Computed values

Within PBEsol+DMFT, YRhTe (F-43m) ((111)-plane biaxial strain: -1.6%) is found to have a calculated E_g of 0.39 eV.
Ruddlesden-Popper Ba2ZrO4 (-4.5% (001) biaxial strain, out-of-plane dimension fixed) was studied in SevenNet-l3i5+D3(BJ) (machine-learned potential), where its strain energy per atom equals 69.52 meV per atom and its avg. in-plane stress (+ = tension) equals -16.52 GPa.
Within HSE06 hybrid DFT, Pd5Zn2Cu (I4/mmm) (remark: doubtful) is found to have a density of states within about 0.2 eV of the Fermi energy of 0.217 states/eV per atom.
MgCu2Ga2S5 (Cm) was studied in r2SCAN meta-GGA, where its atomic volume equals 19.4 Å³/atom.